HF-treated Si(111) (starting termination of one H per top Si, uptake of 3.5 HF per nm²), recoil ejection of SiH2F from the surface, T = 0 K, supercell area 1.15 nm², one trajectory following a 4.737 eV outward normal recoil of the whole SiH2F species, with its Si atom 0.64 Å deeper than the topmost atom and 1 Si–Si bond to the surface
functional: r2SCAN molecular dynamics
mag. moment on the SiH2F (atomic spheres, 13.3 fs): 0.00 Bohr magnetons
mag. moment on the SiH2F (atomic spheres, 26.8 fs): 0.00 Bohr magnetons
mag. moment on the SiH2F (atomic spheres, 41.8 fs): 0.00 Bohr magnetons
mag. moment on the SiH2F (atomic spheres, 61.3 fs): 0.00 Bohr magnetons
mag. moment on the SiH2F (atomic spheres, 91.3 fs): 0.24 Bohr magnetons
mag. moment on the SiH2F (atomic spheres, 139.3 fs): 0.38 Bohr magnetons